When the initial uptake of MoO2Cl2 after the inhibitor aniline (100 Pa; a layer with a one-molecule gap in each cell wherever it stays) on bare Mo(110) vs. a-Ta2O5 (4.7 OH/nm²) (precursor partial pressure 10 Pa) is calculated with transition-state theory on r²SCAN+rVV10 (no better than guessing on published processes) (remark: this method missed its lab check on sticking probabilities; first steps on ideal surfaces, not a film's selectivity; one patch of a glass that a learned potential made; the slab has a lower form; this approach missed its lab check on selectivity; uptake on Mo(110) may be too high; uptake on Ta2O5 may be too low), the log10 of the uptake rate ratio of Mo(110) to Ta2O5 at 250 °C is 4.7, the log10 of the uptake rate ratio of Mo(110) to Ta2O5 at 400 °C is 4.7 and the log10 of the uptake rate ratio of Mo(110) to Ta2O5 at 550 °C is 4.6.